Q: What does a hydrogen-like model (on r2SCAN+rVV10's band mass) give for Cd on In's site in TlInS2 in P212121 (remark: a hydrogen-like estimate)?
A: The dopant acceptor ionisation energy from the valence-band edge is 0.04 eV and the deepest defect level measured from the nearest band edge is 0.04 eV.